Computed values

r2SCAN predicts that TaRuP [P-62m] has a density of states at the Fermi energy including spin-orbit interaction of 0.76 per eV per atom and an E$_{coh}$ (SOC) of 6.42 eV atom⁻¹.